compound & system & functional & remark & result \\
\hline
an isolated pair of neutral Zr and Bi atoms & lowest electronic state found, head-on collision, by centre-of-mass energy & scalar-relativistic MP2 & not checked against measurements; lacks spin-orbit coupling, which matters here; less sure, as one determinant describes the pair poorly & distance of closest approach at 1 eV 2.151 angstrom; distance of closest approach at 3 eV 2.023 angstrom; distance of closest approach at 10 eV 1.832 angstrom \\
isolated system of one neutral helium atom and one neutral lead atom & lowest electronic state found, head-on collision, by centre-of-mass energy & scalar-relativistic MP2 & not checked against measurements; lacks spin-orbit coupling, which matters here & distance of closest approach at 1 eV 1.832 angstrom; distance of closest approach at 3 eV 1.552 angstrom; distance of closest approach at 10 eV 1.248 angstrom; distance of closest approach at 30 eV 0.983 angstrom; distance of closest approach at 100 eV 0.709 angstrom \\
isolated system of one neutral molybdenum atom and one neutral lanthanum atom & lowest electronic state found, head-on collision, by centre-of-mass energy & scalar-relativistic MP2 & not checked against measurements; far from CCSD(T), as second order isn't enough & distance of closest approach at 1 eV 1.782 angstrom; distance of closest approach at 3 eV 1.731 angstrom; distance of closest approach at 10 eV 1.619 angstrom \\
isolated system of one neutral zinc atom and one neutral lanthanum atom & lowest electronic state found, head-on collision, by centre-of-mass energy & scalar-relativistic MP2 & not checked against measurements; less sure, as one determinant describes the pair poorly & distance of closest approach at 1 eV 2.296 angstrom; distance of closest approach at 3 eV 2.054 angstrom \\
an isolated pair of neutral Cs and La atoms & lowest electronic state found, head-on collision, by centre-of-mass energy & scalar-relativistic LDA & not checked against measurements & distance of closest approach at 1 eV 2.460 angstrom; distance of closest approach at 3 eV 2.282 angstrom; distance of closest approach at 10 eV 2.008 angstrom; distance of closest approach at 30 eV 1.706 angstrom; distance of closest approach at 100 eV 1.355 angstrom; distance of closest approach at 300 eV 1.032 angstrom \\
isolated system of one neutral cobalt atom and one neutral platinum atom & lowest electronic state found, head-on collision, by centre-of-mass energy & scalar-relativistic r2SCAN & not checked against measurements & distance of closest approach at 300 eV 0.862 angstrom; distance of closest approach at 1000 eV 0.651 angstrom; distance of closest approach at 3000 eV 0.4757 angstrom \\
isolated system of one neutral aluminum atom and one neutral chromium atom & lowest electronic state found, head-on collision, by centre-of-mass energy & scalar-relativistic ωB97M-V & not checked against measurements & distance of closest approach at 1000 eV 0.4326 angstrom; distance of closest approach at 3000 eV 0.2831 angstrom \\
isolated system of one neutral ruthenium atom and one neutral silver atom & lowest electronic state found, head-on collision, by centre-of-mass energy & scalar-relativistic MP2 & not checked against measurements & distance of closest approach at 1000 eV 0.697 angstrom \\
isolated system of one neutral cobalt atom and one neutral antimony atom & lowest electronic state found, head-on collision, by centre-of-mass energy & scalar-relativistic ωB97M-V & not checked against measurements & distance of closest approach at 1 eV 1.910 angstrom; distance of closest approach at 3 eV 1.798 angstrom; distance of closest approach at 10 eV 1.602 angstrom; distance of closest approach at 30 eV 1.372 angstrom; distance of closest approach at 100 eV 1.102 angstrom; distance of closest approach at 300 eV 0.861 angstrom \\
isolated system of one neutral copper atom and one neutral tungsten atom & lowest electronic state found, head-on collision, by centre-of-mass energy & scalar-relativistic r2SCAN & not checked against measurements & distance of closest approach at 300 eV 0.860 angstrom; distance of closest approach at 1000 eV 0.650 angstrom; distance of closest approach at 3000 eV 0.4757 angstrom \\
an isolated pair of neutral Co and Kr atoms & lowest electronic state found, head-on collision, by centre-of-mass energy & scalar-relativistic CCSD(T) & not checked against measurements; less sure, as one determinant describes the pair poorly & distance of closest approach at 1 eV 2.262 angstrom; distance of closest approach at 3 eV 1.876 angstrom; distance of closest approach at 10 eV 1.552 angstrom \\
an isolated pair of neutral Ni and Kr atoms & lowest electronic state found, head-on collision, by centre-of-mass energy & scalar-relativistic ωB97M-V & not checked against measurements & distance of closest approach at 1 eV 2.065 angstrom; distance of closest approach at 3 eV 1.771 angstrom; distance of closest approach at 10 eV 1.510 angstrom; distance of closest approach at 30 eV 1.271 angstrom; distance of closest approach at 100 eV 1.010 angstrom; distance of closest approach at 300 eV 0.800 angstrom \\